Formula & System & Functional & Remark & Result \\
\hline
amorphous Ta2O5 with 4.7 OH groups/nm² & surface Ta atom (bonded to 5 O, and to O of the adsorbate; 1.9 Å below the adsorbate-free surface's top heavy atom) beside intact adsorbed MoO2Cl2, θ = 0.79 nm⁻² & r2SCAN ΔSCF on r2SCAN+rVV10 geometries & its lab check passed, but had no case like this; one small patch, and a learned potential made the glass; the surface is metastable, as it has a lower form; less sure for a transition metal in a compound & core-level Ta 4f7/2 binding-energy shift (relative to the substrate's own line) -0.02 eV; initial-state part of the Ta 4f7/2 shift (relative to the substrate's own line) -0.13 eV; final-state (screening) part of the Ta 4f7/2 shift (relative to the substrate's own line) 0.11 eV \\
bare, distorted (100) surface of cubic TaN & surface Ta atom (bonded to 5 N, and to O of the adsorbate; 0.6 Å below the adsorbate-free surface's top heavy atom) beside intact adsorbed AlMe2(OiPr), θ = 0.65 nm⁻² & r2SCAN ΔSCF on r2SCAN+rVV10 geometries & its lab check passed, but had no case like this; the thin slab distorts; the surface is metastable, as it has a lower form; the slab is probably too thin, so it may be 0.4 eV off & core-level Ta 4f7/2 binding-energy shift (relative to the substrate's own line) -0.02 eV; initial-state part of the Ta 4f7/2 shift (relative to the substrate's own line) -0.15 eV; final-state (screening) part of the Ta 4f7/2 shift (relative to the substrate's own line) 0.13 eV \\
(2×2) phase of fcc-site O on Ir(111) at 1/4 ML coverage & Ta atom (bonded to 5 F, and to O of the surface) of intact adsorbed TaF5, θ = 0.98 nm⁻² & PBEsol ΔSCF on r2SCAN+rVV10 geometries & not checked against measurements; a bond of the surface opens; less sure for a transition metal in a compound & core-level Ta 4f7/2 binding-energy shift (relative to Ta bonded to 5 F in gaseous TaF5, after adding the adsorbate-free surface's work function) -4.45 eV \\